Br2 Cs2 F4 Zr1 (P4/mmm) by LDA → DOS at E<sub>F</sub> 0.417 states/eV per atom